fluorinated (111)-oriented slab of bixbyite In<sub>2</sub>O<sub>3</sub> with 3.4 × 10¹⁴ fluorine atoms per cm², reaction In* + F* + CH4(g) → In(CH3)* + HF(g) at a top In atom (originally bonded to 3 O and 3 F), surface unit cell of 1.78 nm² by rev-vdW-DF2//r2SCAN+rVV10 (remark: not checked against measurements; a state may be metastable) => ligand-uptake reaction energy 1.90 eV
a-HfO<sub>2</sub> with 6.7 F/nm², reaction Hf* + F* + Si(CH3)3(OCH3)(g) → Hf(OCH3)* + SiF(CH3)3(g) at a top Hf atom (originally bonded to 5 F and 1 O), surface unit cell of 1.19 nm² by ωB97M-V//r2SCAN+rVV10 (remark: not checked against measurements; one patch of a glass that a learned potential made; the surface is metastable, as it has a lower form) => ligand-uptake reaction energy -0.51 eV
fluorinated α-Al2O3(0001), with 15.3 F per nm², reaction Al* + F* + H2O(g) → Al(OH)* + HF(g) at a top Al atom (originally bonded to 3 O and 3 F), 1.37 nm² cell by rev-vdW-DF2//r2SCAN+rVV10 (remark: not checked against measurements) => ligand-uptake reaction energy 0.27 eV
α-AlF<sub>3</sub>(01-12) decorated with a single added AlF<sub>3</sub> unit, reaction Al* + F* + Zn(C2H5)2(g) → Al(C2H5)* + ZnF(C2H5)(g) at the added Al atom (originally bonded to 5 F), surface unit cell of 1.92 nm² by HSE06-D3(BJ)//r2SCAN+rVV10 (remark: not checked against measurements) => ligand-uptake reaction energy 0.57 eV
bare wurtzite ZnO(10-10), reaction ZnCl2* + CO(g) → ZnCl2(CO)* at a top Zn atom (originally bonded to 3 O), 1.34 nm² cell by ωB97M-V//r2SCAN+rVV10 (remark: not checked against measurements; a state may be metastable) => ligand-uptake reaction energy -0.20 eV
(10-14) surface of MgCl<sub>2</sub>, reaction Mg* + Cl* + Hacac(g) → Mg(acac)* + HCl(g) at a top Mg atom (originally bonded to 5 Cl), surface unit cell of 1.56 nm² by HSE06-D3(BJ)//r2SCAN+rVV10 (remark: not checked against measurements) => ligand-uptake reaction energy -0.08 eV
bare rutile TiO2(110), reaction Ti(HCOO)2* + HCOOH(g) → Ti(HCOO)3* + H* (on O) at a top Ti atom (originally bonded to 5 O), 1.15 nm² cell by HSE06-D3(BJ)//r2SCAN+rVV10 (remark: not checked against measurements; a state may be metastable; sensitive to the slab's thickness) => ligand-uptake reaction energy -0.67 eV
(100) surface of HfF<sub>4</sub>, reaction Hf(hfac)2* + F* + Hhfac(g) → Hf(hfac)3* + HF(g) at a top Hf atom (originally bonded to 6 F), surface unit cell of 1.52 nm² by HSE06-D3(BJ)//r2SCAN+rVV10 (remark: not checked against measurements; a state may be metastable; crowded by its periodic images) => ligand-uptake reaction energy 0.79 eV
amorphous AlOF, reaction AlH* + F* + H2(g) → AlH2* + HF(g) at a top Al atom (originally bonded to 4 F and 2 O), on a reconstructed surface, cell area 1.39 nm² by HSE06-D3(BJ)//r2SCAN+rVV10 (remark: not checked against measurements; a state may be metastable; one site of one small amorphous model) => ligand-uptake reaction energy 1.98 eV
(0001) surface of LaF<sub>3</sub>, reaction La* + THF(g) → La(THF)* at a top La atom (originally bonded to 9 F), surface unit cell of 1.33 nm² by ωB97M-V//r2SCAN+rVV10 (remark: not checked against measurements) => ligand-uptake reaction energy -0.97 eV
uncovered (110) surface of SnO<sub>2</sub> in the rutile structure, reaction Sn* + CH3OH(g) → Sn(OCH3)* + H* (on O) at a top Sn atom (originally bonded to 5 O), surface unit cell of 1.29 nm² by ωB97M-V//r2SCAN+rVV10 (remark: not checked against measurements; sensitive to the slab's thickness) => ligand-uptake reaction energy -2.11 eV
CdF2(111), reaction Cd(CH3)* + F* + CH4(g) → Cd(CH3)2* + HF(g) at a top Cd atom (originally bonded to 7 F), 1.50 nm² cell by HSE06-D3(BJ)//r2SCAN+rVV10 (remark: not checked against measurements; a state may be metastable) => ligand-uptake reaction energy 2.67 eV
bare (010) surface of β-Ga<sub>2</sub>O<sub>3</sub>, reaction Ga(hfac)* + Hhfac(g) → Ga(hfac)2* + H* (on O) at a top Ga atom (originally bonded to 3 O), surface unit cell of 1.37 nm² by ωB97M-V//r2SCAN+rVV10 (remark: not checked against measurements; a state may be metastable; crowded by its periodic images; the surface is metastable, as it has a lower form) => ligand-uptake reaction energy -2.63 eV
fluorinated m-ZrO<sub>2</sub>(-111), F areal density 18.0 × 10¹⁴ cm⁻², reaction Zr(OCH3)2* + F* + CH3OH(g) → Zr(OCH3)3* + HF(g) at a top Zr atom (originally bonded to already come out onto the surface, 6.4 Å from its site, and has 6 F), on a reconstructed surface, cell area 1.33 nm² by RPBE//r2SCAN+rVV10 (remark: not checked against measurements; includes a rearrangement of the surface; the surface has many rebuilt forms, and lower ones may exist; the surface is metastable, as it has a lower form) => ligand-uptake reaction energy 0.50 eV
clean MgO(100), reaction Mg* + CH3OH(g) → Mg(OCH3)* + H* (on O) at a top Mg atom (originally bonded to 5 O), surface unit cell of 1.41 nm² by rev-vdW-DF2//r2SCAN+rVV10 (remark: not checked against measurements; a state may be metastable) => ligand-uptake reaction energy 0.50 eV
(010) surface of YF<sub>3</sub>, reaction YH2* + F* + H2(g) → YH3* + HF(g) at a top Y atom (originally bonded to 8 F), surface unit cell of 1.66 nm² by r2SCAN+rVV10 (remark: not checked against measurements) => ligand-uptake reaction energy 2.46 eV
β-ZrF4(100), reaction Zr* + CO(g) → Zr(CO)* at a top Zr atom (originally bonded to 6 F), 1.54 nm² cell by r2SCAN+rVV10 (remark: not checked against measurements) => ligand-uptake reaction energy -0.49 eV
amorphous HfF<sub>4</sub>, reaction Hf(NMe2)* + F* + HNMe2(g) → Hf(NMe2)2* + HF(g) at a top Hf atom (originally bonded to 6 F), surface unit cell of 1.39 nm² by r2SCAN+rVV10 (remark: not checked against measurements; one site of one small amorphous model) => ligand-uptake reaction energy 1.17 eV
(110) surface of MgF<sub>2</sub>, reaction MgBr* + F* + HBr(g) → MgBr2* + HF(g) at a top Mg atom (originally bonded to 5 F), surface unit cell of 1.58 nm² by rev-vdW-DF2//r2SCAN+rVV10 (remark: not checked against measurements; a state may be metastable) => ligand-uptake reaction energy 0.42 eV
Co(0001) with an adatom, reaction CoCl2* + CO(g) → CoCl2(CO)* at the added Co atom (originally bonded to 3 Co), 1.31 nm² cell by RPBE//r2SCAN+rVV10 (remark: not checked against measurements; a state may be metastable) => ligand-uptake reaction energy -0.98 eV
GaF<sub>3</sub>(01-12) at its fivefold site, reaction Ga* + F* + SiCl4(g) → GaCl* + SiFCl3(g) at a top Ga atom (originally bonded to 5 F), surface unit cell of 2.01 nm² by ωB97M-V//r2SCAN+rVV10 (remark: not checked against measurements; a state may be metastable) => ligand-uptake reaction energy -0.60 eV
GaN(0001), with three F for every four top Ga atoms, reaction Ga(CH3)* + F* + Al(CH3)3(g) → Ga(CH3)2* + AlF(CH3)2(g) at a top Ga atom (originally bonded to 3 N and 3 F), surface unit cell of 1.40 nm² by HSE06-D3(BJ)//r2SCAN+rVV10 (remark: not checked against measurements; a state may be metastable; the polar slab has an unscreened field) => ligand-uptake reaction energy 1.16 eV